Within r2SCAN+D3(BJ), PdTa2S4Te2 (C2/m) is found to have a density of 7.187 g/cm³, a mean distance to the nearest neighbour of 2.465 Å, a lattice constant a of 12.90 Å, a lattice constant b of 3.326 Å, a lattice constant c of 10.07 Å and a β of the conventional cell of 114.4 °.
Within r2SCAN+D3(BJ), ordered Ba0.5Sr0.5Tl2O2 (P2/m, no. 10) is found to have a density of 8.536 g/cm³, a mean distance to the nearest neighbour of 2.576 Å, a lattice constant a of 6.408 Å, a lattice constant b of 3.673 Å, a lattice constant c of 9.388 Å and a β of the conventional cell of 103.1 °.
Within HSE06 hybrid DFT, Yb2H2BrCl (P4mm, no. 99) is found to have a density of 6.664 g/cm³, a mean distance to the nearest neighbour of 2.534 Å, a mean distance from Cl to its 13 nearest neighbours of 3.312 Å and a mean distance from Br to its 13 nearest neighbours of 3.422 Å.
Within r2SCAN meta-GGA, ordered ZnAl0.5In0.5NO (Pc, no. 7) is found to have a density of 5.572 g/cm³, a mean distance to the nearest neighbour of 1.933 Å, a lattice constant a of 5.349 Å, a lattice constant b of 6.526 Å, a lattice constant c of 5.678 Å and a β of the conventional cell of 90.18 °.
MnNiSeS3 (Cm, no. 8) was studied in rev-vdW-DF2, where its density equals 4.742 g/cm³, its mean distance to the nearest neighbour equals 2.301 Å, its lattice constant a equals 11.55 Å, its lattice constant b equals 3.379 Å, its lattice constant c equals 5.906 Å and its β of the conventional cell equals 118.7 °.
Within DFT (PBEsol), Eu4NiPtCu2Al8 (Cm, no. 8) is found to have a density of 6.490 g/cm³, a mean distance to the nearest neighbour of 2.596 Å, a lattice constant a of 8.209 Å, a lattice constant b of 14.05 Å, a lattice constant c of 5.725 Å and a β of the conventional cell of 111.0 °.
Within r2SCAN meta-GGA, the potassium iron ruthenium sulfide K2FeRuS6 (R3m, no. 160) is found to have a density of 3.209 g/cm³, a mean distance to the nearest neighbour of 2.443 Å, a lattice constant a of 6.205 Å, a lattice constant c of 19.91 Å, a mean distance from Ru to its 6 nearest neighbours of 2.319 Å and a mean distance from Fe to its 6 nearest neighbours of 2.237 Å.
Fe16IrAu intermetallic (C2/m, no. 12) was studied in DFT (PBEsol), where its density equals 10.17 g/cm³, its mean distance to the nearest neighbour equals 2.403 Å, its lattice constant a equals 9.018 Å, its lattice constant b equals 8.580 Å, its lattice constant c equals 5.703 Å and its β of the conventional cell equals 108.3 °.
Within HSE06 hybrid DFT, Bi3As5Se12 (Pm, no. 6) is found to have a density of 5.642 g/cm³, a mean distance to the nearest neighbour of 2.512 Å, a lattice constant a of 11.23 Å, a lattice constant b of 3.852 Å, a lattice constant c of 13.27 Å and a β of the conventional cell of 90.18 °.
MgHg2ZnSe4 (I-42m) was studied in DFT (PBEsol), where its density equals 6.319 g/cm³, its mean distance to the nearest neighbour equals 2.517 Å, its lattice constant a equals 5.985 Å, its lattice constant c equals 11.84 Å, its mean distance from Hg to its 4 nearest neighbours equals 2.653 Å and its mean distance from Mg to its 4 nearest neighbours equals 2.583 Å.
Within DFT (PBEsol), FeNi2Pt4 intermetallic (Immm, no. 71) is found to have a density of 16.95 g/cm³, a mean distance to the nearest neighbour of 2.628 Å, a lattice constant a of 2.690 Å, a lattice constant b of 3.670 Å, a lattice constant c of 18.93 Å and a mean distance from Ni to its 12 nearest neighbours of 2.660 Å.
Hg2Mo2Ni3Ir intermetallic (I4mm, no. 107) was studied in r2SCAN meta-GGA, where its density equals 13.67 g/cm³, its mean distance to the nearest neighbour equals 2.656 Å, its lattice constant a equals 3.911 Å, its lattice constant c equals 15.26 Å, its mean distance from Ir to its 12 nearest neighbours equals 2.771 Å and its mean distance from Ni to its 12 nearest neighbours equals 2.737 Å.
Within r2SCAN meta-GGA, W2Ru2Cu3Ni intermetallic (Fmmm, no. 69) is found to have a density of 13.08 g/cm³, a mean distance to the nearest neighbour of 2.557 Å, a lattice constant a of 7.124 Å, a lattice constant b of 7.338 Å, a lattice constant c of 7.960 Å and a mean distance from Ni to its 12 nearest neighbours of 2.645 Å.
Within r2SCAN meta-GGA, SnGeSb3O10 (C2, no. 5) is found to have a density of 6.270 g/cm³, a mean distance to the nearest neighbour of 1.980 Å, a lattice constant a of 5.360 Å, a lattice constant b of 14.21 Å, a lattice constant c of 5.009 Å and a β of the conventional cell of 95.94 °.
ScCr3W2 intermetallic (Cm, no. 8) was studied in r2SCAN meta-GGA, where its density equals 11.02 g/cm³, its mean distance to the nearest neighbour equals 2.564 Å, its lattice constant a equals 9.724 Å, its lattice constant b equals 3.034 Å, its lattice constant c equals 6.132 Å and its β of the conventional cell equals 108.7 °.
the tungsten hafnium sulfide WHfS4 (C2/m, no. 12) was studied in r2SCAN+rVV10, where its density equals 6.841 g/cm³, its mean distance to the nearest neighbour equals 2.451 Å, its lattice constant a equals 13.16 Å, its lattice constant b equals 3.402 Å, its lattice constant c equals 5.930 Å and its β of the conventional cell equals 116.3 °.
Within HSE06 hybrid DFT, the magnesium beryllium carbide MgBe7C4 (P-43m, no. 215) is found to have a density of 2.508 g/cm³, a mean distance to the nearest neighbour of 1.910 Å, a lattice constant a of 4.476 Å, a mean distance from Mg to its 4 nearest neighbours of 2.025 Å and a mean distance from Be to its 4 nearest neighbours of 1.927 Å.
PtPd3Te5Se3 (P1) was studied in r2SCAN+D3(BJ), where its density equals 8.477 g/cm³, its mean distance to the nearest neighbour equals 2.612 Å, its lattice constant a equals 6.413 Å, its lattice constant b equals 6.414 Å, its lattice constant c equals 7.875 Å and its mean distance from Te to its 3 nearest neighbours equals 2.674 Å.
Within r2SCAN meta-GGA, AgPd4Sn intermetallic (F-43m, no. 216) is found to have a density of 10.47 g/cm³, a mean distance to the nearest neighbour of 2.786 Å, a lattice constant a of 7.452 Å and a mean distance from Pd to its 6 nearest neighbours of 2.635 Å.
Li6Be3Si2Ge (Imm2, no. 44) was studied in DFT (PBEsol), where its density equals 2.289 g/cm³, its mean distance to the nearest neighbour equals 2.479 Å, its lattice constant a equals 4.073 Å, its lattice constant b equals 12.22 Å, its lattice constant c equals 5.758 Å and its mean distance from Si to its 8 nearest neighbours equals 2.486 Å.
Within r2SCAN meta-GGA, HfTiV3Mo2 intermetallic (C2/m, no. 12) is found to have a density of 8.761 g/cm³, a mean distance to the nearest neighbour of 2.618 Å, a lattice constant a of 13.06 Å, a lattice constant b of 4.416 Å, a lattice constant c of 7.662 Å and a β of the conventional cell of 101.6 °.
Within HSE06 hybrid DFT, the potassium aluminum selenide KAlSe2 (C2/c, no. 15) is found to have a density of 3.003 g/cm³, a mean distance to the nearest neighbour of 2.633 Å, a lattice constant a of 8.343 Å, a lattice constant b of 11.20 Å, a lattice constant c of 6.115 Å and a β of the conventional cell of 119.9 °.
BaPbSr2Hf2S8 (Amm2) was studied in HSE06 hybrid DFT, where its density equals 5.116 g/cm³, its mean distance to the nearest neighbour equals 2.599 Å, its lattice constant a equals 6.945 Å, its lattice constant b equals 6.947 Å, its lattice constant c equals 15.25 Å and its mean distance from Ba to its 9 nearest neighbours equals 3.334 Å.
Within r2SCAN meta-GGA, Pd2Cu4Ag intermetallic (Cm, no. 8) is found to have a density of 10.19 g/cm³, a mean distance to the nearest neighbour of 2.607 Å, a lattice constant a of 8.577 Å, a lattice constant b of 3.654 Å, a lattice constant c of 6.032 Å and a β of the conventional cell of 97.44 °.
Within DFT (PBEsol), CaSb2O4 (C2/m) is found to have a density of 5.139 g/cm³, a mean distance to the nearest neighbour of 2.087 Å, a lattice constant a of 11.00 Å, a lattice constant b of 3.479 Å, a β of the conventional cell of 113.4 ° and a mean distance from Sb to its 3 nearest neighbours of 2.082 Å.
Within r2SCAN+rVV10, ordered WTe0.75Se2.25 (P1, no. 1) is found to have a density of 8.648 g/cm³, a mean distance to the nearest neighbour of 2.612 Å, a lattice constant a of 6.653 Å, a lattice constant b of 6.760 Å, a lattice constant c of 8.746 Å and a mean distance from Te to its 2 nearest neighbours of 2.807 Å.
Within r2SCAN meta-GGA, Rh3PtAl4 intermetallic (Pmmm, no. 47) is found to have a density of 9.388 g/cm³, a mean distance to the nearest neighbour of 2.585 Å and a mean distance from Rh to its 14 nearest neighbours of 2.775 Å.
Within r2SCAN meta-GGA, the yttrium titanium gallium boride Y2Ti2Ga2B (C2/m, no. 12) is found to have a density of 5.012 g/cm³, a mean distance to the nearest neighbour of 2.407 Å, a lattice constant a of 12.00 Å, a lattice constant b of 3.858 Å, a lattice constant c of 7.522 Å and a β of the conventional cell of 126.3 °.
Ag2In4AsPTe4 (C222) was studied in r2SCAN meta-GGA, where its density equals 5.665 g/cm³, its mean distance to the nearest neighbour equals 2.691 Å, its lattice constant a equals 6.248 Å, its lattice constant b equals 19.39 Å, its lattice constant c equals 6.248 Å and its mean distance from As to its 4 nearest neighbours equals 2.671 Å.
ordered Al1.25Ga0.75GeO5 (P1, no. 1) was studied in r2SCAN meta-GGA, where its density equals 4.238 g/cm³, its mean distance to the nearest neighbour equals 1.789 Å, its lattice constant a equals 5.753 Å, its lattice constant b equals 7.997 Å, its lattice constant c equals 8.130 Å and its mean distance from Ga to its 5 nearest neighbours equals 1.956 Å.
Within r2SCAN meta-GGA, CuHg2AlTe3Se (Pc, no. 7) is found to have a density of 6.674 g/cm³, a mean distance to the nearest neighbour of 2.566 Å, a lattice constant a of 7.229 Å, a lattice constant b of 7.593 Å, a lattice constant c of 11.24 Å and a β of the conventional cell of 129.8 °.
Within r2SCAN meta-GGA, Mo4Pd3Pt5 intermetallic (C2, no. 5) is found to have a density of 15.44 g/cm³, a mean distance to the nearest neighbour of 2.724 Å, a lattice constant a of 9.178 Å, a lattice constant b of 8.284 Å, a lattice constant c of 4.815 Å and a β of the conventional cell of 99.54 °.